According to r²SCAN, ZnCrO4 in I-4 has an incompressibility of 6 GPa.

According to r²SCAN, Al<sub>2</sub>Se<sub>3</sub> in Cc has an incompressibility of 33 GPa.

According to r²SCAN+rVV10, AlSrNaH<sub>2</sub>F<sub>4</sub> in P3 has an incompressibility of 43 GPa.

According to r²SCAN, CrAlBeO<sub>4</sub> in P4<sub>1</sub>22 has an incompressibility of 217 GPa.

At the r²SCAN+rVV10 level, V2W3O14 in R-3m shows an incompressibility of 61 GPa.

At the r²SCAN level, Sr19In13 in P4/m shows an incompressibility of 23 GPa.

According to r²SCAN, Pt<sub>2</sub>PdBa in Cm has an incompressibility of 123 GPa.

According to r²SCAN, Ta<sub>2</sub>ZnO<sub>6</sub> in P-3 has an incompressibility of 149 GPa.

At the r²SCAN level, Be<sub>5</sub>CN<sub>2</sub> in I-4m2 shows an incompressibility of 201 GPa.

At the r²SCAN level, Cu<sub>2</sub>La<sub>2</sub>SrO<sub>6</sub> in I4/mmm shows an incompressibility of 142 GPa.

At the r²SCAN+rVV10 level, ordered Hg<sub>0.5</sub>Cd<sub>0.5</sub>S in P3m1 shows an incompressibility of 62 GPa.

At the r²SCAN+rVV10 level, PdGaF7 in P-1 shows an incompressibility of 41 GPa.

At the r²SCAN level, Gd2Ir3Si in R-3m shows an incompressibility of 184 GPa.

At the r²SCAN level, Al<sub>2</sub>Pd<sub>2</sub>Mg in P4/mbm shows an incompressibility of 128 GPa.

According to r²SCAN, La<sub>2</sub>C<sub>3</sub>N<sub>6</sub> in R-3c has an incompressibility of 68 GPa.

According to r²SCAN, ordered Ca<sub>2</sub>Ge<sub>0.5</sub>Si<sub>0.5</sub> in Pmc2<sub>1</sub> has an incompressibility of 39 GPa.

According to r²SCAN+rVV10, Ba<sub>2</sub>KAsO in Pnma has an incompressibility of 41 GPa.

At the PBEsol level, Pt<sub>6</sub>Ni<sub>3</sub>Ti<sub>7</sub>N<sub>3</sub> in Pm-3m shows an incompressibility of 245 GPa.

At the r²SCAN level, Nb<sub>8</sub>Ba<sub>3</sub>HO<sub>13</sub> in Cmmm shows an incompressibility of 180 GPa.

At the r²SCAN level, PdNb9S16 in P-3m1 shows an incompressibility of 82 GPa.

According to r²SCAN+rVV10, TiAu<sub>2</sub>Cs<sub>2</sub>Te<sub>4</sub> in P4<sub>2</sub>/mcm has an incompressibility of 28 GPa.

At the r²SCAN+rVV10 level, Rb2ZnBeFeTe4 in I222 shows an incompressibility of 24 GPa.

At the r²SCAN level, Sn<sub>3</sub>AlSbI<sub>8</sub>Cl<sub>4</sub> in P-3 shows an incompressibility of 6 GPa.

According to r²SCAN, Rh<sub>4</sub>In<sub>3</sub>Li<sub>2</sub>NaF<sub>24</sub> in R-3 has an incompressibility of 54 GPa.

At the r²SCAN level, RuSmGe in P4/nmm shows an incompressibility of 96 GPa.

According to r²SCAN+rVV10, CsC8 in P6222 has an incompressibility of 108 GPa.

According to r²SCAN, IrWSi in Pnma has an incompressibility of 293 GPa.

According to r²SCAN, Re<sub>2</sub>NiO<sub>6</sub> in P4<sub>2</sub>/mnm has an incompressibility of 260 GPa.

At the r²SCAN level, Hf<sub>7</sub>CaS<sub>12</sub> in C2 shows an incompressibility of 79 GPa.

At the r²SCAN+U level, LaK<sub>2</sub>Sb<sub>3</sub>O<sub>10</sub> in P23 shows an incompressibility of 104 GPa.

According to r²SCAN, GaCoSc<sub>2</sub> in P4/mmm has an incompressibility of 93 GPa.

At the r²SCAN level, Ag6PtF12 in R-3 shows an incompressibility of 63 GPa.